Compound  Symmetry  Case  Method  Remark  Result
In₄NP₂As  #38  -  HSE06  doubtful: it includes the strain energy of another functional's geometry  heat of formation -0.08 eV/atom
LuGeNO2  Imma  -  r²SCAN  -  computed band gap E_g 2.03 eV
Ca₂CdSe₃  #71  -  r²SCAN  -  average volume per atom 26.8 Å³ per atom
SrMg₂H₆  #162  biaxially strained by -2.25% in the (112̄0) plane  LDA  -  average volume per atom 12.0 Å³ per atom